compound & symmetry & case & method & phonon frequency below which 50% of the heat is carried [cm⁻¹] & phonon frequency below which 90% of the heat is carried [cm⁻¹] \\
\hline
LaAlSe2 & Pm & at 600 K & r²SCAN & 64 & 116 \\
Al$_4$MnZnSe$_8$ & P$\bar{4}$ & absolute temperature 300 K & r2SCAN+rVV10 & 40 & 84 \\
Bi$_3$Ba$_5$ & P6$_3$/mcm & absolute temperature 300 K & r2SCAN+rVV10 & 45 & 79 \\
CuGd$_2$KSe$_4$ & Cmcm & absolute temperature 300 K & r2SCAN+rVV10 & 37 & 93 \\
I-MoCu$_2$S$_4$ & I$\bar{4}$2m & absolute temperature 600 K & r2SCAN+rVV10 & 54 & 128 \\
L12 Pt$_3$Ti & - & absolute temperature 600 K & r²SCAN & 81 & 196 \\
GaCrB$_2$O$_6$ & R$\bar{3}$ & absolute temperature 600 K & r2SCAN+U & 120 & 308 \\
τ-Co$_{23}$B$_6$ & - & absolute temperature 600 K & r²SCAN & 72 & 176 \\
MnGeTeO6 & P312 & at 600 K & r2SCAN+U & 89 & 268 \\
WCa$_2$SrO$_6$ & R3 & absolute temperature 600 K & r²SCAN & 53 & 133 \\
MgBeS2 & Cm & at 600 K & r²SCAN & 89 & 223 \\
PtMg$_2$Ag$_3$O$_6$ & C2/m & absolute temperature 600 K & r²SCAN & 49 & 214 \\
Pd$_3$Ta$_2$S$_8$ & Pbam & absolute temperature 600 K & r²SCAN & 48 & 122 \\
GaCuSr$_2$O$_3$S & P4/nmm & absolute temperature 300 K & r²SCAN & 76 & 374 \\
ScGa2AlO6 & C2/c & at 300 K & r²SCAN & 76 & 211 \\
AlOCl & Pca2$_1$ & absolute temperature 600 K & r2SCAN+rVV10 & 272 & 444 \\
MgGaAlTe2Se2 & C2 & at 600 K & r2SCAN+rVV10 & 35 & 80 \\
SrN & C2/m & at 300 K & r²SCAN & 54 & 132 \\
D022 Al$_3$Ti & - & absolute temperature 300 K & r²SCAN & 210 & 291 \\
Al$_5$CuS$_8$ thiospinel & - & absolute temperature 300 K & r²SCAN & 52 & 194 \\
MgTiSiO5 & Cc & at 300 K & r²SCAN & 80 & 295 \\
Bi$_2$CaS$_4$ & Pnma & absolute temperature 300 K & r2SCAN+rVV10 & 35 & 103 \\
BaSiAs2 & I-42d & at 600 K & r2SCAN+rVV10 & 45 & 145 \\
AgCuCs$_4$As$_2$ & C2/m & absolute temperature 300 K & r2SCAN+rVV10 & 26 & 64 \\
MgLaB$_3$O$_7$ & Cmme & absolute temperature 600 K & r²SCAN & 143 & 681 \\
Y$_2$BaSi$_2$O$_7$F$_2$ & P$\bar{1}$ & absolute temperature 300 K & r²SCAN & 53 & 182 \\
BaNiAtO6 & C2 & T/K = 300 & r2SCAN+U & 55 & 136 \\
HfBa$_4$As$_4$ & P4$_2$/nmc & absolute temperature 300 K & r2SCAN+rVV10 & 25 & 71 \\
SrTiIrO6 & P312 & at 300 K & r²SCAN & 55 & 131 \\
PtSeS & P3m1 & absolute temperature 600 K & r2SCAN+rVV10 & 76 & 122 \\
Nb$_8$SrO$_{14}$ & Pbam & absolute temperature 300 K & r²SCAN & 64 & 212 \\
VMg$_3$O$_4$ & Cmmm & absolute temperature 600 K & r2SCAN+U & 148 & 346 \\